First-principles data

| compound | space group | system | method | remark | result |
|---|---|---|---|---|---|
| TiSn2O4 | P42/mbc | titanium antisite on the tin site (Ti(Sn)), in the growth regime where the defect forms most readily | r²SCAN with HSE06 band edges | further charges may be stable | defect formation energy at the valence band maximum (q = +2) -0.13 eV |
| TiFe4Si3 | P4/mmm | holes | HSE06 with spin–orbit coupling | - | peak relaxation-time-normalized power factor at 900 K 57 ×10¹⁰ W/(m K² s) |
| Sc4AuS2 | Cmcm | 197Au Mössbauer spectrum | r2SCAN | - | Au Mössbauer ΔEQ -2.48 mm/s; main component Vzz of the EFG tensor at Au -21.0 ×10²¹ V/m²; ηQ(Au) 0.85 |
| NbRhPdAu | I-4m2 | 197Au Mössbauer spectrum | r2SCAN | - | Au Mössbauer ΔEQ -1.46 mm/s; main component Vzz of the EFG tensor at Au -13.7 ×10²¹ V/m²; ηQ(Au) 0.00 |
| Sb0.15Se0.51S0.34 glass | - | - | r2SCAN | - | static relative permittivity εr 9.120 |
| NpN | Fm-3m | - | r2SCAN | - | volume 15.5 Å³/atom |
| Hf3Ni2PtZn3 | P-62m | - | r2SCAN | - | ηQ(Hf) 0.19 |
| I23 Bi12SiO20(100) on I4/mmm Sr4As2O(001) | - | - | r²SCAN+rVV10 with HSE06 band edges | this method missed its lab check | ΔEc (Bi12SiO20 relative to Sr4As2O) -1.29 eV |